Computed values

At the DFT-r2SCAN level, hexagonal Rb2GeF6 (P6_3mc) shows a density of 4.05 g/cm³, an energy above competing phases of -63 meV/atom and a cohesive energy of 4.19 eV/atom.

According to vdW-DF-cx, the silver gold bromide AgAuBr2 (C2/m) has a density of 6.91 g/cm³ and an energy above competing phases of 51 meV/atom.

According to r2SCAN+rVV10, Ba3Hf3GeS10 (P-1) has a density of 5.24 g/cm³, an energy above competing phases of 50 meV/atom and a cohesive energy of 5.52 eV/atom.

At the DFT-r2SCAN level, the lithium thorium nitride LiTh2N3 (P-3m1) shows a density of 8.89 g/cm³, an energy above competing phases of 112 meV/atom and a cohesive energy of 6.09 eV/atom.